First-principles data

| Crystal | Space group | Case | Theory | Result |
|---|---|---|---|---|
| ordered AlP₀.₅As₀.₅ | R3m | - | GFN1-xTB (tight binding) | VRH shear modulus G 33.57 GPa; E_VRH 86.59 GPa; c11 122.1 GPa; c12 47.34 GPa; c13 37.94 GPa; c33 127.5 GPa |
| CoNiBr₄ (cobalt nickel bromide) | - | 2D sheet, in-plane εxx = εyy = +1.5% | DFT (LDA) | largest atomic spin magnetic moment 2.295 μB; E_strained − E_unstrained 3.225 meV per atom; average in-plane stress (tensile positive) 0.921 N/m |